r2SCAN+rVV10 gives the (100) surface of CaY2S4 [I-4m2] a surface energy per unit area of 0.58 J/m2. r²SCAN predicts that RbBaNiIrO₆(112̄0) [R3̄m, rhombohedral] has a surface energy per unit area of 0.73 J/m2.